Calculated properties

Calculations on one H2O molecule in organosilicate glass (SiCOH) with two methyl groups to three Si (modelled as Si27C18O45H54) with rev-vdW-DF2 on r²SCAN+rVV10 geometries (remark: not checked against measurements; the glass is a bond-switching model) yield an energy of solution at the energetically preferred site (w.r.t. the free gas, negative means bound, median of 5 model cells) of -0.44 eV.

Calculations on one N2 molecule in a-Ta2O5 with r²SCAN+rVV10 (remark: not checked against measurements; a learned potential made the glass) yield an energy of solution at the energetically preferred site (w.r.t. the free gas, negative means bound, median of 5 model cells) of 0.10 eV and a dissolution energy at the most favorable site including zero-point energy (referenced to the free gas, negative for binding, median across 5 cells) of 0.17 eV.

Calculations on one Ar atom in amorphous SiO2 with one OH group to six Si (modelled as Si36O75H6) with r²SCAN+rVV10 (remark: not checked against measurements; the glass is a bond-switching model) yield an energy of solution at the energetically preferred site (w.r.t. the free gas, negative means bound, median of 5 model cells) of -0.26 eV and a dissolution energy at the most favorable site including zero-point energy (referenced to the free gas, negative for binding, median across 5 cells) of -0.25 eV.

With PBE0-D3(BJ) on r²SCAN+rVV10 geometries, we obtain for one Xe atom in fluorinated silica glass (SiOF) at 7 at.% F (simulated as Si36F8O68) (remark: not checked against measurements; the glass is a bond-switching model) an energy of solution at the energetically preferred site (w.r.t. the free gas, negative means bound, median of 5 model cells) of -0.29 eV.

Calculations on one triplet O2 molecule in amorphous carbon hydrogenated to 36 at.% H (model composition C96H54) with r²SCAN on r²SCAN+rVV10 geometries (remark: not checked against measurements; the glass is a bond-switching model; the search can miss sites where the gas takes an electron or reacts; in some cells another electronic state may be lower) yield an energy of solution at the energetically preferred site (w.r.t. the free gas, negative means bound, median of 5 model cells) of -0.09 eV.

Calculations on one NO molecule in a-SiO2 with r²SCAN+rVV10 (remark: not checked against measurements; a learned potential made the glass; the search can miss sites where the gas takes an electron or reacts) yield an energy of solution at the energetically preferred site (w.r.t. the free gas, negative means bound, median of 5 model cells) of -0.35 eV and a dissolution energy at the most favorable site including zero-point energy (referenced to the free gas, negative for binding, median across 5 cells) of -0.32 eV.

With r²SCAN+rVV10, we obtain for one N2 molecule in amorphous silicon oxycarbide with 9% C and no H (modelled as Si42C10O64) (remark: not checked against measurements; the glass is a bond-switching model; for the intact gas, which may also react with the glass) an energy of solution at the energetically preferred site (w.r.t. the free gas, negative means bound, median of 5 model cells) of -0.29 eV and a dissolution energy at the most favorable site including zero-point energy (referenced to the free gas, negative for binding, median across 5 cells) of -0.27 eV.

With PBE0-D3(BJ) on r²SCAN+rVV10 geometries, we obtain for one NO molecule in amorphous Si4O5N2 (remark: not checked against measurements; a learned potential made the glass; the search can miss sites where the gas takes an electron or reacts; in some cells a structure isn't fully relaxed) an energy of solution at the energetically preferred site (w.r.t. the free gas, negative means bound, median of 5 model cells) of -0.21 eV.

With rev-vdW-DF2 on r²SCAN+rVV10 geometries, we obtain for one CH4 molecule in hydrogenated amorphous silicon nitride (SiN:H) with 20% H (modelled as Si44N62H26) (remark: not checked against measurements; the glass is a bond-switching model) an energy of solution at the energetically preferred site (w.r.t. the free gas, negative means bound, median of 5 model cells) of 0.39 eV.

With rev-vdW-DF2 on r²SCAN+rVV10 geometries, we obtain for one H2O molecule in a-HfO2 (remark: not checked against measurements; a learned potential made the glass; for the intact gas, which may also react with the glass) an energy of solution at the energetically preferred site (w.r.t. the free gas, negative means bound, median of 5 model cells) of -0.34 eV.

With PBE0-D3(BJ) on r²SCAN+rVV10 geometries, we obtain for one H2 molecule in a-AlN (remark: not checked against measurements; a learned potential made the glass; for the intact gas, which may also react with the glass) an energy of solution at the energetically preferred site (w.r.t. the free gas, negative means bound, median of 5 model cells) of 0.40 eV.

With r²SCAN on r²SCAN+rVV10 geometries, we obtain for one H2 molecule in a-Nb2O5 (remark: not checked against measurements; a learned potential made the glass) an energy of solution at the energetically preferred site (w.r.t. the free gas, negative means bound, median of 5 model cells) of -0.05 eV.

With rev-vdW-DF2 on r²SCAN+rVV10 geometries, we obtain for one CH4 molecule in amorphous carbon-doped silicon oxide (SiCOH) with a methyl/Si molar ratio of one third (represented by Si30C10O55H30) (remark: not checked against measurements; the glass is a bond-switching model) an energy of solution at the energetically preferred site (w.r.t. the free gas, negative means bound, median of 5 model cells) of -0.27 eV.

With rev-vdW-DF2 on r²SCAN+rVV10 geometries, we obtain for one H2 molecule in organosilicate glass (SiCOH) with 25% of the bridging O atoms replaced by CH2 (Si32C16O48H32 supercell) (remark: not checked against measurements; the glass is a bond-switching model) an energy of solution at the energetically preferred site (w.r.t. the free gas, negative means bound, median of 5 model cells) of -0.13 eV.

Calculations on one H2 molecule in a-ZrO2 with rev-vdW-DF2 on r²SCAN+rVV10 geometries (remark: not checked against measurements; a learned potential made the glass; for the intact gas, which may also react with the glass) yield an energy of solution at the energetically preferred site (w.r.t. the free gas, negative means bound, median of 5 model cells) of 0.15 eV.

Calculations on one He atom in H-containing amorphous SiOCN (11 at.% H, simulated as Si40O40N18C10H14) with r²SCAN+rVV10 (remark: not checked against measurements; the glass is a bond-switching model) yield an energy of solution at the energetically preferred site (w.r.t. the free gas, negative means bound, median of 5 model cells) of -0.04 eV and a dissolution energy at the most favorable site including zero-point energy (referenced to the free gas, negative for binding, median across 5 cells) of -0.03 eV.